Simulation summary

1. GaP (gallium phosphide), -0.8% biaxial strain in the (001) plane: GGA-PBE directionally averaged hole effective mass (harmonic mean) 0.217 m₀, E_strain 1.038 meV per atom, ⟨σ∥⟩ (tension positive) -1.005 GPa [measured: unstrained GaP (F-43m): hole mass = 0.5 m_e (298 K)]
2. KBiS2 [R-3m], on the lattice of TlBiS2: revPBE (remark: doubtful) directionally averaged hole effective mass (harmonic mean) 1.727 m₀